Compound  System  Theory  Distance from the Co solute to the nearest Si atom [Å]  Distance from the Co solute to the nearest Ti atom [Å]  net Bader charge of the Co solute [e]  Hirshfeld-partitioned magnetic moment of solute Co [μB]  Co solute Voronoi volume [Å^3]
Ti-site Co at the (113) twin boundary in the C54 phase of TiSi₂  lowest-energy site, 1 solute per 0.72 nm², a < b < c setting  r2SCAN  2.28  3.06  -0.55  0.00  12.8